With r2SCAN+rVV10, we obtain for tetraarsenic trisulfide (As₄S₃) (P2₁3) a density of 3.36 g/cm3, an energy above the convex hull of competing phases of 32 meV/atom and a cohesive energy (E_coh) of 3.18 eV per atom. In experiments on As4S3 (dimorphite (II), Pnma), the density is 3.6 g/cm³ (synthetic). Calculations on cobalt dioxide (CoO₂) (Pa3̄) with r2SCAN yield a largest local moment of 0.34 μ_B, a magnetisation μ0M of 0.49 T, a magnitude of the spin polarization at the Fermi level of 89 % and an energy change from FM to the most stable non-FM ordering of 26 meV per magnetic atom. With r2SCANh, we obtain for Ga₅As₃S₃ (Pmm2) a volume per atom of 22.8 Å^3/atom. Calculations on Ga₂Ca₂O₅ (Pbcm) with AMSET (on r2SCAN's bands) yield a μe in the photodiode of 113.2 cm² V⁻¹ s⁻¹ and a hole mobility in the photodiode of 15.9 cm² V⁻¹ s⁻¹. With r2SCAN, we obtain for HfZrO (P31m) a magnetization M of 0.00 Bohr magnetons per atom. With r2SCAN, we obtain for Ruddlesden-Popper Hf₂Sr₃O₇ (Cmc2₁) a formation enthalpy of -3.53 eV per atom. With r2SCAN, we obtain for V₃Hf₄C₃Cl₇F (P3m1) a metric chroma (C*) of 3, a L* colour parameter of 52, a redness (a*) of 3, a b* of 1, a plasma energy (minimum over polarisation directions) of 0.00 eV and a middle principal plasma frequency normalised by the highest of 0.83. Calculations on TlAu₂Na (Cmcm) with r2SCAN yield a volume per atom of 24.6 Å^3/atom. With time-dependent r2SCAN, we obtain for MoW₂B₆ (Cmcm) a position of the main maximum of −Im(1/ε) in TD-DFT of 25.6 eV. With r2SCAN+U, we obtain for V₃AlKO₈ (Cm) (temperature: 300) a four-phonon contribution to the total scattering rate of heat-carrying phonons at room temperature (BTE, r2SCAN+U) of 7.4 % and a phonon mean free path at 50% cumulative lattice thermal conductivity at room temperature (BTE, r2SCAN+U) of 19.1 nm. Calculations on ordered Mg₀.₅Hg₀.₅Te (R3m) with derived from AMSET without the carriers' screening of phonons (r2SCAN's bands fitted to HSE06's, with spin-orbit coupling), and from the phonons' Boltzmann equation (r2SCAN+rVV10) yield a peak n-type ZT at room temperature with the calculated lattice thermal conductivity of 0.05. With HSE06, we obtain for delafossite copper aluminum oxide (R3̄m) (temperature: 300) a lattice thermal conductivity along the most conductive direction at room temperature from the Boltzmann transport equation with HSE06 of 76.04 W/(m K), an average isotopically pure lattice thermal conductivity at room temperature (BTE, HSE06) of 61.81 W/(m K), a τ_4ph⁻¹/τ_tot⁻¹ for heat-carrying phonons at room temperature (HSE06, Boltzmann equation) of 9.2 %, a κ-weighted median phonon MFP (HSE06, BTE, 300 K) of 89.5 nm, a phonon thermal conductivity along a at room temperature from the BTE with HSE06 force constants of 53.08 W/(m K) and a HSE06 phonon thermal conductivity in the b direction at room temperature from Boltzmann transport theory of 53.08 W/(m K). Measurements on it find a thermal conductivity of 3.5 W/(m K) (delafossite, 298 K).